Cs₂FeTe₃ (space group Cmcm)
functional: r2SCAN+rVV10
theoretical band-gap energy: 0.0 eV

LaNpN2Te (space group Cmcm)
functional: HSE06
theoretical band-gap energy: 1.0 eV

Mn₂O₉Sr₃Ta (space group P3̄m1)
functional: HSE06
theoretical band-gap energy: 1.7 eV

FeCoRhZn (space group F-43m)
functional: r²SCAN
theoretical band-gap energy: 0.0 eV

Pd₂Pt₄Ta (space group C2/m)
functional: r²SCAN
theoretical band-gap energy: 0.0 eV

As₂MnPdSr (space group I4̄m2)
functional: r²SCAN
theoretical band-gap energy: 0.0 eV

Cl₆CrTlY (space group C2)
functional: HSE06
theoretical band-gap energy: 3.3 eV

MoTa₂Zr (space group Immm)
functional: r²SCAN
theoretical band-gap energy: 0.0 eV